Calculated properties

Compound & Space group & System & Theory & Remark & Activation energy of diffusion at a fixed vacancy concentration [eV] \\
\hline
MoSi$_{2}$ & No. 139 & vacancy-assisted vanadium migration, occupying the Mo lattice site, associated with a missing Mo atom & r²SCAN & this method missed its lab check; may not be converged with the cell's size; an upper bound & 6.32 \\
V2N & P-31m & Ag migration by the vacancy mechanism, on V's site, paired with a vacancy of V & PBEsol on r2SCAN geometries & the same calculation in r2SCAN missed its lab check & 2.30 \\
OsAl & Pm-3m & Pt migration by the vacancy mechanism, on Al's site, paired with a vacancy of Al & optB86b-vdW on r2SCAN geometries & the same calculation in r2SCAN missed its lab check; a lower, disordered structure isn't counted; an upper bound & 3.36 \\
RuAl & Pm-3m & La migration by the vacancy mechanism, on Al's site, paired with a vacancy of Al & RPBE on r2SCAN geometries & the same calculation in r2SCAN missed its lab check; a structure wasn't relaxed in its final electronic state; an upper bound; the vacancy wasn't relaxed in its final electronic state & 2.52 \\